DFT results

wz-Zn₀.₆₇Mg₀.₃₃O with Zr and compensating vacancies on 2.08% and 2.08% of the cation lattice sites, respectively, unstressed, one Zn₃₀Mg₁₆ZrO₄₈ SQS, +P to −P along the lowest unconstrained path located, 48 f.u. switched
functional: HSE06 on r2SCAN+rVV10 geometries
calculated band gap (at the transition state): 3.49 eV

an N vacancy near the interface of Si3N4 on the polar faces of Al0.25Ga0.75N, 5.8 Å into the Al0.25Ga0.75N from interface 2, the N face, (000-1), of Al0.25Ga0.75N against Si3N4, total charge +2, reaction: H in the N vacancy → the vacancy + H on a nearby anion
functional: HISS + transition-state theory with a kT/h prefactor
remark: one path at one site in one model; the products have a lower arrangement; not checked against measurements
log10 of the zero-point-corrected reverse rate per second (at 125 °C): 4.1
log10 of the zero-point-corrected reverse rate per second (at 400 °C): 8.0

MgZnO₂ (Pmc2₁) with 3.12% W on the Mg site, 6.6×10²⁰ W atoms/cm³, ordered alloy, neutral dopant supercell, cell not relaxed after doping (undoped r2SCAN lattice), m site, no spin-orbit
functional: LAK on r2SCAN geometries
remark: the same calculation in HSE06 missed its lab check; another form is close in energy, and other methods may prefer it
calculated change in the band gap (undoped host with as many electrons in jellium): -0.004 eV
rise of the absorption edge (undoped host with as many electrons in jellium): 0.742 eV
optical effective mass (undoped host with as many electrons in jellium): 0.440 m_e
unscreened plasma energy (undoped host with as many electrons in jellium): 1.44 eV

Ni(111) with an adatom, reaction Ni(PF3)* → Ni(PF3)(g) at the added Ni atom (originally bonded to 3 Ni), 1.30 nm² cell
functional: r2SCAN+rVV10
remark: not checked against measurements; a state may be metastable
desorption energy of the etch product: 3.45 eV

parallel-plate capacitor of wurtzite-type Al₀.₆₇Sc₀.₃₃N(0001) with both Pt(111) plates grounded, 8 cation planes thick, ordered alloy with zigzag chains of the rarer cation, fcc Pt strained to fit the film, abrupt single-domain model, with Ga in place of all the outermost cations at its top interface, polarized away from the top interface, planes counted from the interface that the polarization points away from
functional: r2SCAN+rVV10
remark: not checked against measurements
out-of-plane polar cation-anion offset in cation plane 1: 0.50 Å
out-of-plane polar cation-anion offset in cation plane 2: 0.50 Å
out-of-plane polar cation-anion offset in cation plane 3: 0.52 Å
out-of-plane polar cation-anion offset in cation plane 4: 0.52 Å
out-of-plane polar cation-anion offset in cation plane 5: 0.52 Å
out-of-plane polar cation-anion offset in cation plane 6: 0.52 Å

gas-phase silylation reaction TaBr₅ + Si₂Cl₆ → Ta(SiCl₃)Br₄ + SiBrCl₃
functional: PBE0-D3(BJ)//ωB97X-D3(BJ)
remark: not checked against measurements; an atom bridges the metal and another atom in the product
reaction enthalpy at 298 K: 32.7 kJ/mol

Ba-alloyed RP Sr₄Ti₃O₁₀ (1 Sr → Ba per 2 f.u.), stress-free, space group Amm2, the ideal Ruddlesden-Popper cell's axes a ≤ b, single domain at 0 K and fixed strain
functional: PBEsol
remark: the same calculation in r2SCAN+rVV10 missed its lab check; a very soft mode makes the permittivity uncertain along one axis; functionals disagree over twofold along one direction
lowest principal static permittivity: 41.3
middle principal static permittivity: 1080
highest principal static permittivity: 2010

GeH(SiH₃)₂–SiH₃ + H₃O⁺(aq) (Ge–Si acid hydrolysis, SiGe cluster model), 3 additional explicit waters, 1 M etchant, alternative (not the lowest) path, dissociative mechanism
functional: LC-ωPBE-D3(BJ)/SMD//B3LYP-D4
remark: this method missed its lab check; rough, as a constrained structure stands in for a saddle; ωB97M-V's barriers for Ge and SiGe are far above those from measured etch rates
Gibbs energy barrier at 25 °C (largest rise from the reactants or any minimum reached first): 213.9 kJ/mol